crystal, symmetry, case, method, result
B2 Mn1 Rh5 Sc2, P4/mbm, -, DFT-PBE, formation energy -0.75 eV/atom
ordered Sc0.8In0.2N, R-3m, -, DFT-PBE, harmonic average of the effective mass of holes over crystal directions 0.397 m₀
ordered Hf0.5Ti0.5Br4, P2, -, PBE+D3(BJ), mean radius of the first coordination shell around the bromine site 2.588 Å
Mg6 O7 Zn1, R-3m, -1% uniaxial strain along [11-20], rigid-ion Morse (force field), cell volume per atom 9.4 Å³/atom